Simulation summary

Formula, System, Functional, Remark, "Log10 of the rate constant of crossing the barrier in s⁻¹ (from the adsorbed state, 100 °C)", "Log10 of the rate constant of crossing the barrier in s⁻¹ (from the adsorbed state, 200 °C)", "Log10 of the rate constant of crossing the barrier in s⁻¹ (from the adsorbed state, 300 °C)", "Log10 of the rate constant of crossing the barrier in s⁻¹ (from the adsorbed state, 400 °C)"
"Ir(111) surface, no adsorbates or surface termination groups", "reaction TiCl4 → TiCl3* + Cl* (dissociative adsorption), 1.02 nm² cell", transition-state theory on rev-vdW-DF2//r2SCAN+rVV10, r2SCAN+rVV10 missed its lab check on barriers; a lower path may exist, 8.6, 9.5, 10.1, 10.5